{"formula": "amorphous InGaZnO4 (cooled at 3 K/ps)", "case": "O atom (neighbours Ga at 1.84 Å (which has 4 O), In at 2.16 Å (4 O), In at 2.19 Å (6 O), In at 2.44 Å (6 O); 2.66 Å from the defect) at an O vacancy (charge +2; the missing O was bonded to 2 In, 1 Ga and 1 Zn; nearest metals Zn at 2.3 Å, Ga at 2.3 Å, In at 2.4 Å, In at 2.4 Å and Zn at 3.7 Å), 1 eV broadening, energy scale calibrated to ZnO's measured peak", "xc": "LAK with a full core hole on r2SCAN geometries", "remark": "such values missed their lab check; a learned potential made the glass", "rising-edge energy at 0.25 Mb in the O K-edge absorption spectrum [eV]": 531.99, "intensity-weighted mean energy of the O K-edge absorption (528–548 eV) [eV]": 538.62, "1st peak energy in O K-XANES (of 3 peaks) [eV]": 533.7, "O K-edge XAS peak position (peak 2 of 3) [eV]": 536.1, "energy of the 3rd of 3 absorption maxima at the oxygen K edge [eV]": 543.7}